DFT results

hybrid DFT (HSE06) gives the random-alloy phase of GeSe0.133Te0.867 (R3m) a gaps to the conduction edge at other points (near k = (0.37, 0, 0.44)) of 0.99 eV.
r2SCAN with HSE06 band edges gives N at an interstitial site in 4H-SiC (P63mc) a transition level above valence band (+2/+1) of 0.30 eV, a transition level below conduction band (+2/+1) of 2.85 eV, a transition level above valence band (+1/0) of 1.01 eV, a transition level below conduction band (+1/0) of 2.13 eV, a transition level above valence band (0/-1) of 2.24 eV and a transition level below conduction band (0/-1) of 0.90 eV.
DFT (r2SCAN) predicts that a (110)-oriented surface of U2Co2In intermetallic (P4/mbm) (terminated by half a plane of In over U) has a work function of 3.69 eV.
hybrid DFT (HSE06) predicts that the (110) surface of MgCd2ZnSe4 (I-4) (ending in Se over MgCd, from the bulk band edges) has an electron affinity of 4.13 eV.
DFT (r2SCAN) predicts that the random-alloy phase of Ru0.267Al0.733P (F-43m) has a formation energy of -0.49 eV per atom.
DFT (r2SCAN) gives a (001)-oriented surface of YIrGe2 (yttrium iridium germanide) (Immm) (terminated by half a plane of Y over 2 Ge) an outer atoms move out from slab middle (Y) of -0.42 Å.
r2SCAN with HSE06 band edges gives delafossite CuRhO2 (R-3m) a p type limit above valence band of -0.74 eV and a n type limit below conduction band of 0.46 eV.
r2SCAN+U gives the (101) surface of Ni4Nb2O9 (Pbcn) (ending in O (out of 5 O) over O, Ni, 4 O (out of 5 O), Nb, Ni, Ni2Nb, 6 O, Ni2Nb, Ni, Nb and 5 O, from the bulk band edges) an electron affinity of 4.24 eV.
DFT (r2SCAN) predicts that MnLaSbO(100) (P4/nmm) (terminated by MnLaSbO over MnLaSbO, from the bulk band edges) has an electron affinity of 2.85 eV.
r2SCAN+rVV10 with HSE06 band edges gives Na vacancy in antifluorite Na2Se (Fm-3m) (remark: further charges may be stable) a transition level above valence band (0/-1) of 1.14 eV and a transition level below conduction band (0/-1) of 1.91 eV.
DFT (r2SCAN) gives the neutral C vacancy in Hf3Al3C5 (hafnium aluminum carbide) (P63/mmc) (4e site (0, 0, 0.15), under C-rich conditions) a unrelaxed formation energy of 2.86 eV.
r2SCAN+rVV10 with HSE06 band edges gives Cd on Te's site in MgCdTe2 (P-4m2) (in the growth that favours it most) (remark: further charges may be stable) a formation energy with Fermi level at valence band top (charge +2) of 0.23 eV, a formation energy with Fermi level at valence band top (charge +1) of 1.47 eV, a formation energy with Fermi level at valence band top (charge 0) of 2.61 eV, a formation energy with Fermi level at valence band top (charge -1) of 4.93 eV, a formation energy with Fermi level at valence band top (charge -2) of 7.33 eV and a formation energy with Fermi level at valence band top (charge -3) of 10.57 eV.